At the hybrid DFT (HSE06) level, La1 Nb2 O6 Sr1 (space group I-42m) (remark: doubtful: it includes the strain energy of another functional's geometry) shows a formation energy of -2.83 eV/atom.
At the DFT (PBEsol) level, Ba1 O1 Te1 Zn1 (space group Cmcm) shows a formation energy of -1.61 eV/atom.
At the RPA@r2SCAN level, As1 Be1 H1 Mg1 (space group P3m1) shows a formation energy of -0.32 eV/atom.
According to DFT (PBEsol), Rb1 Sb1 Sn1 (space group R3m) has a formation energy of -0.33 eV/atom.
At the r2SCAN+rVV10 level, Hf1 Mg1 O6 Y2 (space group R3) shows a formation energy of -3.69 eV/atom.
According to DFT-LDA, Ge1 Pt3 Se4 Te4 (space group Cm) (remark: doubtful: it includes the strain energy of another functional's geometry) has a formation energy of -0.24 eV/atom.
At the DFT (r2SCAN) level, Al1 Mg3 N3 (space group P4/mmm) shows a formation energy of -0.68 eV/atom.
According to hybrid DFT (HSE06), C1 Cr2 Sn1 (space group P63/mmc) (remark: doubtful) has a formation energy of 0.12 eV/atom.
At the DFT (r2SCAN) level, Nb1 Ni2 Si3 (space group P-4m2) shows a formation energy of -0.35 eV/atom.
At the hybrid DFT (HSE06) level, Se3 Si1 Sn1 (space group R-3) (remark: doubtful: it includes the strain energy of another functional's geometry) shows a formation energy of -0.25 eV/atom.
According to optB88-vdW, Cl2 F2 La2 Se1 (space group R-3m) (remark: doubtful: it includes the strain energy of another functional's geometry) has a formation energy of -3.24 eV/atom.
At the DFT (PBEsol) level, Li4 Pb1 Rh4 Si3 (space group I4mm) shows a formation energy of -0.55 eV/atom.
According to PET-MAD-S 1.6 (machine-learned potential), ordered Cs0.5K0.5F (space group R-3m) has a formation energy of -2.90 eV/atom.
According to RPA@r2SCAN, Al1 H5 Na2 (space group P4/mmm) has a formation energy of -0.23 eV/atom.
According to optB88-vdW, In2 Mg1 Rh3 (space group P-3m1) has a formation energy of -0.47 eV/atom.
According to DFT (PBEsol), ordered Zr0.75Ti0.25S2 (space group P1) has a formation energy of -1.49 eV/atom.
According to PET-MAD-S 1.6 (machine-learned potential), Ga2 Sb1 Se4 (space group I4/m) has a formation energy of -0.44 eV/atom.
According to MS1, Mg4 Sn1 Te5 (space group Immm) has a formation energy of -0.72 eV/atom.
According to PET-OMat-S (machine-learned potential), wurtzite BeS (space group P63mc) has a formation energy of -1.08 eV/atom. As measured, BeS (F-43m) has a formation enthalpy of -234 kJ/mol (298 K).
According to DFT (r2SCAN), ordered Ge0.4Sn0.6 (space group R3m) has a formation energy of 0.05 eV/atom.
According to r2SCAN+D3(BJ), Ag2 Cl6 Hf1 (space group P-31m) has a formation energy of -1.48 eV/atom.
At the SCAN level, Ag1 Ba1 O2 (space group Cmmm) (remark: doubtful: it includes the strain energy of another functional's geometry) shows a formation energy of -1.54 eV/atom.
At the vdW-DF2 level, Cl4 K1 Pd1 Rb1 (space group Pmmm) shows a formation energy of -1.63 eV/atom.
At the MACE-MPA-0 (machine-learned potential) level, BaBiO2I (space group Cmcm) shows a formation energy of -1.99 eV/atom.
At the WC level, Cd1 Li1 Na1 S3 Se1 Sn1 (space group P1) (remark: doubtful: it includes the strain energy of another functional's geometry) shows a formation energy of -0.78 eV/atom.
At the hybrid DFT (HSE06) level, B2 Ge1 Mo6 (space group P312) shows a formation energy of 0.24 eV/atom.
At the DFT (PBEsol) level, HfZr2Ga3Al6 (space group Fmmm) shows a formation energy of -0.50 eV/atom.
According to DFT (PBEsol), Ge1 Ti1 Zr1 (space group P4/nmm) has a formation energy of -0.82 eV/atom.
At the DFT (PBEsol) level, Cd4ZnSe2Te3 (space group R3m) shows a formation energy of -0.42 eV/atom.
At the mBEEF level, Br2 Cl2 Cs1 O1 V1 (space group C2) shows a formation energy of -1.71 eV/atom.
At the DFT (r2SCAN) level, ordered Hg0.25Zn0.75S0.75Se0.25 (space group R3m) shows a formation energy of -0.76 eV/atom.
At the hybrid DFT (HSE06) level, CoPt2Sn (space group P4/mmm) (remark: not the ground state; doubtful: the run may have ended in a false, metastable or unconverged electronic or spin state) shows a formation energy of -0.50 eV/atom.